Calculated properties

Compound & Symmetry & Functional & Remark & Result \\
\hline
aluminum monophosphide & P4$_2$/mnm & LDA & - & V/N 21 Å3/atom \\
Hf$_3$SSe$_4$Te & P3m1 & rVV10 & without LO-TO splitting & highest Γ-point phonon frequency 281 1/cm \\